## wurtzite ZnO [P63mc], As on Zn's site, charge +2, spin 1/2, about C3v symmetry, nucleus: Zn with 4 O at 1.96 to 2.03 Å, 5.13 Å from the atom with the most spin
DD-PBE0 on HSE06 geometries results
remark: this charge is never the stable one; the isotropic part lacks core polarization
⁶⁷Zn isotropic hyperfine interaction A_iso: 3.14 MHz
axial component (A∥ − A_iso)/2 of the ⁶⁷Zn hyperfine tensor: 0.22 MHz

## InGaZnO4 [P2/m], P on O's site, Ga and Zn ordered in rows, charge +2, spin 1/2, on the O site with 2 Ga and 2 Zn at a mean 2.03 Å, about C1 symmetry, nucleus: Zn with 3 O at 1.83 to 1.99 Å and 1 P at 2.30 Å, 2.3 Å from the atom with the most spin
r2SCAN on HSE06 geometries results
remark: this charge is never the stable one; the isotropic part lacks core polarization
⁶⁷Zn isotropic hyperfine interaction A_iso: 17.7 MHz
axial component (A∥ − A_iso)/2 of the ⁶⁷Zn hyperfine tensor: 12.5 MHz